Calculations on Ag3Ge (P63/mmc) with PET-OMat-S (machine-learned potential) yield a lowest q = 0 optical phonon frequency ν_opt (minus sign if imaginary) of -38.98 cm^-1.